Computed values

[rev-vdW-DF2//r²SCAN+rVV10] clean Si(001)-2x1 surface whose first and second atomic layers are Ge, neutral Pb atom on Si's site, 2.36 nm² simulation cell (remark: r2SCAN+rVV10 missed its lab check): E(layer 3, between dimer rows) − E(layer 9) = -0.44 eV, E_seg(9→4), inter-row site, negative = favourable = -0.21 eV, ΔE(9→4) under a dimer row, negative when favorable = -0.08 eV, segregation energy to the 6th atomic layer from the 9th (negative = energetically favored) = -0.05 eV
[rev-vdW-DF2//r²SCAN+rVV10] clean Si(001)-2×1 terminated by a monolayer of Sb, neutral S atom on Si's site, 2.36 nm² simulation cell (remark: r2SCAN+rVV10 missed its lab check; includes a rearrangement of the surface; may include the trapping of the dopant's carrier): E(layer 3, between dimer rows) − E(layer 9) = -0.06 eV, E_seg, 9th → 3rd layer, under a dimer row (negative if favorable) = -0.18 eV